First-principles data

Rh2Th [#194], at a pressure of 3 GPa by DFT-r2SCAN -> relative volume change -1.841 %
MoTi2HfN4 [#156], at a pressure of 4.5 GPa by DFT-PBE -> relative volume change -1.550 %
IrMgAs2 [#160], at a pressure of 6 GPa by DFT-PBE -> relative volume change -7.053 %
Sr2GeMnO6 [#164], at a pressure of 6 GPa by DFT-PBEsol (remark: not the ground state) -> relative volume change -5.493 %